Simulation summary

Compound  Symmetry  System  Functional  Remark  Result
Ge-doped InGaZnO4 (R3m, 6.25% of Ga sites, 7.7×10²⁰ cm⁻³)  -  crystal with Ga and Zn in separate layers, periodic array of neutral dopants, at the undoped r2SCAN lattice, no spin-orbit coupling  LAK on r2SCAN geometries  not checked against measurements  electron Fermi energy (EF − Ec) from the unperturbed host band structure at the same carrier concentration 0.971 eV; D(EF) for rigid bands of the pure host at matched electron density 1.5e+21 per eV per cm³
shorted BaTiO3-based FeCAP (P4mm phase, (001) orientation) with Rh(001) electrodes  -  17 cation planes thick, ending in BaO, fcc Rh strained to fit the film, abrupt single-domain model, planes counted from the interface that the polarization points away from  r2SCAN+rVV10  not checked against measurements  DOS(EF) of cation plane 1 0.036 per eV per cation; DOS(EF) of cation plane 2 0.024 per eV per cation; DOS(EF) of cation plane 3 0.00042 per eV per cation; DOS(EF) of cation plane 4 0.0013 per eV per cation; DOS(EF) of cation plane 5 1.4e-05 per eV per cation; DOS(EF) of cation plane 6 8.3e-05 per eV per cation
orthorhombic Pca2₁ ZrO2  -  (001) film at +2% biaxial strain, uniform polarization reversal through the tetragonal structure  HSE06 on r2SCAN+rVV10 geometries  not checked against measurements  polarization switching barrier 41.1 meV per formula unit
hydrogenated amorphous silicon carbonitride (SiCN:H) with 39% H (modelled as Si36N22C28H54)  -  reaction Si-CH3 + CH3OH → Si-OCH3 + CH4 of one molecule with one Si-CH3 bond, at one 1.87 Å bond picked as typical, with the attacked Si bonded to 1 N and 3 C, and the leaving C to 3 H and 1 Si at angles of 111°, 111° and 112° to the bond, in the product  r2SCAN+rVV10  the glass is a bond-switching model  internuclear distance r between the attacked silicon and the oxygen of the attacking molecule 1.66 Å
adsorbed TiF4 on the NH-terminated TiN(111) surface, with NH groups occupying all of the next N positions  -  coverage 1.08 per nm², intact  vdW-DF2  not checked against measurements; an idealized termination  adsorption energy (negative if bound) -0.31 eV
gas-phase electron-impact dissociative ionization e + SnH2I2 → SnH2I⁺ + I + 2e  -  -  B2GP-PLYP-D3(BJ)//ωB97X-D3(BJ)  not checked against measurements  minimum energy thermochemically required for the reaction at 0 K 10.18 eV
Hf0.5Zr0.5O2 (polar orthorhombic, No. 29) doped with Y and Ta on 6.25% and 6.25% of the cation sites respectively  -  (001) film at +2% biaxial strain, one quasi-random Hf14Zr14Y2Ta2O64 cell  r2SCAN+rVV10  not checked against measurements  unit-cell parameter a 5.361 Å; b 5.151 Å; lattice constant c 5.017 Å
MoO2Br2* dissociation to MoOBr2* + O* on B/Mo(110) with 23.2 B atoms/nm²  -  1.12 nm² cell  rev-vdW-DF2  -  molybdenum-oxygen distance in the activated complex (bond being broken) 2.78 Å; TS imaginary mode frequency with a frozen slab (absolute value) 30 1/cm; q_ads(TS), net Bader charge -1.18 e
O-vacancy defect near the interface of an amorphous Al2O3 film on amorphous InGaZn4O7  -  2.6 Å into the amorphous InGaZn4O7 from interface 2, total charge 0, reaction: the O vacancy + H2 → 2 H on its cations  HSE06 + transition-state theory with a kT/h prefactor  one path at one site in one model; not checked against measurements  log10 of the ZPE-corrected reverse rate constant in s⁻¹ at 125 °C -2.9; log10 of the ZPE-corrected reverse rate constant in s⁻¹ at 400 °C 3.8
zinc blende SiGe  F-43m  V_Ge–F_i pair, an ordered alloy, charge -2, spin 1/2, about Cs symmetry, nucleus: Ge with 4 Si at 2.40 to 2.43 Å, 4.13 Å from the atom with the most spin, mean of 2 alike  HSE06 hybrid DFT  rough, as it's sensitive to the k-mesh; the isotropic part lacks core polarization  smallest-magnitude principal value of the ⁷³Ge hyperfine tensor -9.06 MHz; ⁷³Ge hyperfine principal value A2 (ordered by magnitude) -9.43 MHz; largest-magnitude principal value of the ⁷³Ge hyperfine tensor -13.8 MHz
a-InGaZnO (In:Ga:Zn = 1:2:1)  -  O atom (bonded to 3 In; 3.29 Å from the defect) at an O vacancy (charge +2; the missing O was bonded to 1 In and 2 Ga; nearest metals Ga at 2.0 Å, In at 2.4 Å, Ga at 2.6 Å, Zn at 2.6 Å and In at 3.2 Å)  r2SCAN meta-GGA  not checked against measurements; a learned potential made the glass; includes a lasting rearrangement of the glass; without the cell's charged background, about 0.2 eV higher per unit of positive charge; with the core hole its sign may differ  initial-state chemical shift of the O 1s binding energy from its mean in the defect-free film -0.39 eV; defect-induced initial-state shift in the O 1s binding energy of the same atom -0.26 eV
CH3CCH on the Si-terminated (111) surface of NiSi2  -  -  r2SCAN+rVV10//rev-vdW-DF2  the same calculation in rev-vdW-DF2 missed its lab check  adsorption energy E_ads (negative = bound) -2.00 eV; reaction energy of formation from gaseous CH4 and gaseous H2 3.30 eV
conversion of adsorbed H2O and adsorbed chlorine into adsorbed HCl and adsorbed OH on Al/Ni-terminated NiAl(110)  -  -  rev-vdW-DF2  not checked against measurements  ΔE_rxn (species adsorbed separately) 0.63 eV
the fcc Cu(111) / 3 C atoms per nm² / fcc Cu(111) junction  -  listed from the bottom up, close-packed rows parallel, the two leads aligned  r2SCAN meta-GGA  this method missed its lab check; an idealized interface  work of separation at the weakest cut 2.79 J/m²
aqueous conversion of [NiF4(H2O)2]²⁻ (distorted octahedral, triplet) to [NiF4]²⁻ (tetrahedral, triplet)  -  balanced by liquid water  PBE0-D3(BJ)/SMD//B3LYP-D4 with no outer waters  not checked against measurements; a species may have a lower form  standard Gibbs free energy change at 25 °C 0.6 kJ mol⁻¹
gaseous Ir(SiH3)  -  name: (silyl)iridium  PBE0-D3(BJ)//ωB97X-D3(BJ)  not checked against measurements  vertical IE 8.61 eV; adiabatic IP (cation undergoes rearrangement) 7.15 eV; vertical electron affinity (VEA) 1.63 eV; adiabatic electron affinity 1.80 eV; vertical detachment energy of the anion 1.88 eV
an isolated pair of neutral Kr and Os atoms  -  lowest electronic state found, classical scattering by the repulsive part of the potential, Os striking Kr at rest, by laboratory energy  scalar-relativistic r2SCAN  not checked against measurements  nuclear contribution to the stopping cross section at 327 eV 691 eV Å²; nuclear contribution to the stopping cross section at 981 eV 1350 eV Å²; nuclear contribution to the stopping cross section at 3270 eV 2540 eV Å²; nuclear contribution to the stopping cross section at 9810 eV 4220 eV Å²
a-WO3 surface (4.1 OH nm⁻²) representing the native oxide of tungsten  -  reaction O-H* + Hf(OiPr)4 → O-Hf(OiPr)3* + iPrOH (Hf(OiPr)4 = tetraisopropoxohafnium), 1.46 nm² cell, gas at 10 Pa  transition-state theory on HSE06-D3(BJ)//r2SCAN+rVV10  r2SCAN+rVV10 missed its lab check on sticking probabilities; an upper limit; no saddle was found; one patch of a glass that a learned potential made  log10 of the reaction probability per impingement at T = 250 °C 0.0
gaseous InMe2(Me-amd)  -  name: (N,N'-dimethylacetamidinato)dimethylindium  ωB97X-D3(BJ)  -  Hirshfeld charge on In 0.58 e; sum of Hirshfeld atomic charges within each CH3 ligand -0.19 e; Hirshfeld charge on the N,N'-dimethylacetamidinato ligand -0.18 e
H/Ge(100)-(2×1) at 1 ML coverage (one H on each dimerized Ge)  -  band of the Ge-H stretch of GeH bonded to three Ge (one mode per cell) at the reacting site before the step Ge-H* + SiMe3(NMe2) → Ge-SiMe3* + HNMe2, 1.3 nm² cell  DFT (PBEsol)  -  d_avg of the bonds involved in the stretching mode 1.549 Å
interstitial H in a stack of amorphous Ta2O5 between TiN(001) electrodes with 5.2 more O per nm²  -  10.4 Å from the electrode's outer plane at interface 2, in the amorphous Ta2O5, 8.6×10¹³ per cm²  HSE06 hybrid DFT  one site in one model  charge state of the defect when the electrode sets the Fermi level 1 e; change in the electrode's Bader electron count caused by the defect 0.30; distance from the H atom to its nearest bonded neighbour, O 0.980 Å; charge state of the H atom by Bader charge partitioning 0.62 e
α-cristobalite SiO2(101) with 4.9 single silanols per nm²  -  band of the Hf-N stretch of N bonded to two C and Hf (mixed with the rock of CH3 bonded to N; one mode per cell) at the reacting site before the step O-Hf(C5H5)(NMe2)2* → O-HfH(C5H5)(NMe2)* + MeN=CH2 (earlier: HfCp(NMe2)3 binds at O-H and loses NMe2 as HNMe2), 1.6 nm² cell  r2SCAN+rVV10  such values missed their lab check in r2SCAN+rVV10  harmonic frequency 546 1/cm; ω_harm (D in place of H) 484 1/cm
rutile titanium dioxide  P42/mnm  vanadium at the titanium position  r2SCAN with HSE06 band edges  this method missed its lab check on levels  E_ZPL (hole capture, initial charge 0) 1.92 eV; Franck-Condon shift dFC for capture of a hole by a center of charge 0 0.88 eV; average phonon energy ⟨ħω⟩ for hole trapping at a defect of charge 0 72 meV; Huang–Rhys factor (lower bound) for hole capture in the 0 charge state 12.1; classical NMP hole-capture barrier (initial charge state 0) 0.31 eV; full width at half maximum of the emission band at room temperature for hole capture at charge 0 0.63 eV
amorphous MoO3 with 4.1 OH/nm² (model of the native oxide on Mo)  -  tricarbonyl(2,3-dimethylbutadiene)ruthenium adsorbed, 1.46 nm² cell  r2SCAN+rVV10  an electron probably moves on adsorption; one patch of a glass that a learned potential made  supercell dipole moment change due to adsorption, positive when the positive end points to the vacuum 0.10 e Å; vibrational zero-point term in the adsorption energy 0.03 eV; entropy of adsorption in the harmonic approximation at 250 °C and 1 bar -204 J/(mol K)